DFT results

According to DFT (PBEsol), Zn substitution for Ti at the (011) TB of C54 TiSi2 (one impurity atom per 1.13 nm², a being the shortest cell edge and c the longest) (remark: not checked against measurements) has an E_seg at the most stable segregation site, relative to a substitutional site in bulk TiSi2 (negative if bound) of -0.60 eV.